Simulation summary

r²SCAN predicts that a Ga atom (bonded to 5 O at 1.81 to 2.05 Å) in amorphous InGaZnO$_{4}$ (defect-free, quenched sample 3) (remark: such values missed their lab check; a learned potential made the glass) has a quadrupole coupling C_Q of ⁷¹Ga of 17.8 MHz and a field-gradient asymmetry η of 0.40.